DFT results

Within r²SCAN+rVV10, a surface Si atom (bonded to 3 Si, and to C of the adsorbate; 0.4 Å below the adsorbate-free surface's top heavy atom) beside intact adsorbed COS on clean Si(100)-p(2×2) surface with asymmetric dimers (surface concentration Γ = 0.85 nm⁻²) (remark: partly dissociated, with a bond stretched by over 18%) is found to have a bond length Si-Si of 2.35 Å and a bond length Si-C (to the adsorbate) of 1.95 Å.
the product complex of the gas-phase reaction CoCp2 + Si(OH)4 → Co(OSi(OH)3)Cp + CpH (doublet; second reactant: a molecular model of a silanol, in a model with no Si-H; surface modeled: silica) was studied in ωB97M-V//ωB97X-D3(BJ) (remark: not checked against measurements), where its enthalpy at 298 K relative to the separated reactants equals 25.1 kJ/mol.